Calculated properties

| compound | system | method | remark | result |
|---|---|---|---|---|
| magnesium solute at the Σ7 CSL symmetric tilt boundary (321)[-111] in fcc rhodium | substituting for Rh 1.4 Å from the boundary plane, one solute atom per 0.81 nm² | r2SCAN | this method missed its lab check | impurity segregation energy with respect to the substitutional position in bulk Rh (negative = attractive) 0.00 eV |
| interfacial Mn in the Rh(111)/N-TiN(111) coincidence interface (N-terminated TiN) | one solute atom per 1.00 nm², matched at 16:13 surface cells, rotated by 13.9°, TiN strained by -0.4% and -0.4% | r2SCAN | not checked against measurements; an idealized interface, with no sites tried inside the TiN | impurity segregation energy from substitutional solution in bulk rhodium, energetically most favourable site (negative if bound) -0.64 eV |
| Zr segregant at the coincidence interface between Rh(111) and β-Si₃N₄(0001) | substituting on the most compressed Rh site, one solute atom per 1.56 nm², matched at 25:3 surface cells, rotated by 30°, Si3N4 strained by 2% and 2% | r2SCAN | not checked against measurements; an idealized interface, with no sites tried inside the Si3N4 | impurity segregation energy with respect to the substitutional position in bulk Rh (negative = attractive) -0.15 eV |
| Ag at the coincidence heterointerface of Rh(111) on Si-terminated 3C-SiC(111) | one solute atom per 0.75 nm², matched at 4:3 surface cells, rotated by 30°, SiC strained by 0.7% and 0.7% | r2SCAN | not checked against measurements; an idealized interface, with no sites tried inside the SiC | impurity segregation energy from substitutional solution in bulk rhodium, energetically most favourable site (negative if bound) -0.37 eV |
| Nb segregant at the Ta-terminated Rh(111)/WC-type TaN(0001) coincidence interface | substituting for Rh 3.3 Å from the interface plane, one solute atom per 1.00 nm², matched at 16:13 surface cells, rotated by 13.9°, TaN strained by 1.5% and 1.5% | r2SCAN | not checked against measurements; an idealized interface, with no sites tried inside the TaN | impurity segregation energy with respect to the substitutional position in bulk Rh (negative = attractive) 0.23 eV |
| Zr at the Rh(111)/α-quartz SiO₂(0001) coincidence interface with O-terminated SiO₂ | one solute atom per 0.81 nm², matched at 13:4 surface cells, rotated by 13.9°, SiO2 strained by -1.5% and -1.5% | RPBE | not checked against measurements; an idealized interface, with no sites tried inside the SiO2 | impurity segregation energy from substitutional solution in bulk rhodium, energetically most favourable site (negative if bound) -3.45 eV |
| W at the Rh(111)/bilayer graphene coincidence interface | substituting on the most open Rh site, one solute atom per 0.81 nm², matched at 13:16 surface cells, rotated by 13.9°, graphene strained by -1.6% and -1.6% | r2SCAN+rVV10 | not checked against measurements; an idealized interface, with no sites tried inside the graphene | impurity segregation energy with respect to the substitutional position in bulk Rh (negative = attractive) 0.64 eV |
| Ni at the coherent Rh(111)/Ru(0001) interface | one solute atom per 0.75 nm², matched at 1:1 surface cells, rotated by 0°, Ru strained by -0.6% and -0.6% | r2SCAN | not checked against measurements; an idealized interface, with no sites tried inside the Ru | impurity segregation energy from substitutional solution in bulk rhodium, energetically most favourable site (negative if bound) -0.01 eV |
| W at the coincidence-site interface formed by joining Rh(111) to Ti(0001) | one solute atom per 1.00 nm², matched at 16:13 surface cells, rotated by 13.9°, Ti strained by 1.6% and 1.6% | RPBE | not checked against measurements; an idealized interface, with no sites tried inside the Ti | impurity segregation energy from substitutional solution in bulk rhodium, energetically most favourable site (negative if bound) 0.25 eV |